DFT results

## ZrW2O8 (P-3m1), sheet, 2 layers
rVV10 results
electron affinity: 5.55 eV

## NaMgCuF6(11-20) surface (P312, #149), 10.3 Å film
r2SCAN+rVV10 results
remark: doubtful: the run may have ended in a false, metastable or unconverged electronic or spin state
electron affinity: 7.57 eV

## B-Ta2O5 (C2/c), (001) surface, 5.4 Å film
PBEsol results
electron affinity: 4.89 eV
observed: Ta2O5 (phase not stated): electron affinity = 3.3 eV

## SnS (Cmc2_1, #36), 2D form, 5 layers
HSE06 results
electron affinity: 3.26 eV
observed: SnS (Pnma): electron affinity = 3.65 eV (single crystal, 300 K, XPS and IPES)